First-principles data

Q: What does r2SCAN+rVV10 give for orthorhombic SnY2Sb (Cmcm)?
A: The K0 is 67 GPa.